First-principles data

1. GeH(SiH3)2-GeH3/OH⁻ etch reaction (SiGe cluster model, Ge-Ge bond breaking, aqueous), 3 more waters included explicitly, 1 mol dm⁻³ etchant, proceeds directly with no adduct: LC-ωPBE-D3(BJ)/SMD//B3LYP-D4 (remark: this method missed its lab check; the change with temperature is unreliable; ωB97M-V's barriers for Ge and SiGe are far above those from measured etch rates) log10 of the Eyring rate constant per bond (s⁻¹) at 80 °C and 1 M etchant -7.3
2. F-substituted β-Si3N4(0001) (6.0 F/nm² and 6.0 NH/nm² before substitution, 1.3 N/nm² removed, 3 F added per N removed), reaction N(surface) + 3 HF(g) → 3 F(surface) + NH3(g), cell area 1.50 nm²: RPBE//r2SCAN+rVV10 (remark: not checked against measurements; a rebuilt layer, which a real surface needn't reach) average reaction energy from zero to this coverage -1.62 eV, average ΔE of reaction over the coverage range from 0.7 per nm² to the present coverage -1.12 eV
3. bixbyite In2O3 (Ia-3, #206), indium-vacancy-assisted migration of indium-site hafnium, path: the lowest for long-range travel, charge -2: r2SCAN (remark: not checked against measurements) migration barrier E_m 2.97 eV, volume of migration, defined as +∂E_m/∂p -2.1 Å3, strain derivative of the migration barrier for biaxial strain in the (001) plane (tensile positive), minimum over orientations -129 meV/%, strain derivative of the migration barrier for biaxial strain in the (001) plane (tensile positive), maximum over orientations 138 meV/%, lowest (signed) strain coefficient of the migration energy among orientations, under uniaxial tension along [110] -77 meV/%, largest (most positive) strain coefficient of the migration energy among orientations, under uniaxial tension along [110] 110 meV/%
4. formation of rearranged O2CH⁺ from Fe(O2CH) by electron impact in the gas phase (other products: Fe + 2e⁻): PBE0-D3(BJ)//ωB97X-D3(BJ) (remark: not checked against measurements; a ground state's spin is unsure) 0 K thermochemical threshold energy 11.40 eV